Simulation summary

HSE06 on r2SCAN geometries run on low-density amorphous InGaZnO₄ (5.53 g/cm³), O atom (bonded to 3 In and 1 Zn; 2.91 Å from the defect) at an O vacancy holding two H (charge +2; as one H on metal and a hydroxyl; the missing O was bonded to 2 In and 1 Zn; nearest metals In at 2.1 Å, In at 2.1 Å, Zn at 2.6 Å, Zn at 3.6 Å and Zn at 3.6 Å) (remark: such values missed their lab check; a learned potential made the glass) finished: ¹⁷O C_Q = -1.76 MHz